Computed values

Within r2SCAN, the (10-11) surface of LaMg2 (space group P63/mmc) (ending in La over LaMg) is found to have a work function of 3.0 eV.
The Oᵢ defect in rocksalt SrO was studied in r²SCAN with HSE06 band edges, where its emission width at 300 K (hole capture at charge -2) equals 0.67 eV.